Computed values

Ga3Al4PAs6 [Cm], Ge substituting for Ga (next to 2 As and 2 P), 1 in 6 by r²SCAN → length of lattice vector a 13.23 Å, lattice constant b 4.029 Å, length of lattice vector c 11.92 Å, avg. dopant–NN distance (4 neighbors) 2.478 Å, ΔV$_{atom}$/V$_{atom}$ 0.565 %
Sc4RhGa3 [P4/mmm] by PET-OMAD-S (machine-learned potential) → cell volume per atom 17.7 Å^3/atom